## Ag6Al (R-3), (11-20) surface, 7.6 Å film
MS0 results
remark: doubtful: it includes the strain energy of another functional's geometry
specific surface energy: 1.1 J/m²